First-principles data

Crystal; Symmetry; Case; Functional; Remark; Result
unmodified β-Ga2O3(010) surface; -; reaction Ga(acnac)3* + 3 H* (on O) → Ga vacancy holding 3 H + Ga(acnac)3(g) (acnac = 4-iminopent-2-en-2-olate) at a top Ga atom (originally bonded to 3 O), 1.37 nm² slab cell; ωB97M-V//r²SCAN+rVV10; "not checked against measurements; a state may be metastable; crowded by its periodic images; the surface is metastable, as it has a lower form"; etch product desorption energy 3.73 eV
monoclinic hafnium oxide; P2_1/c, monoclinic; Ta interstitial (Ta_i), charge +2, spin 1/2, about C1 symmetry, nucleus: O with 1 Ta at 2.12 Å and 4 Hf at 2.13 to 2.44 Å, 2.12 Å from the atom with the most spin; DFT-HSE06; the sign means little, as η is near 1; "CQ(¹⁷O) 2.02 MHz; ηQ 1"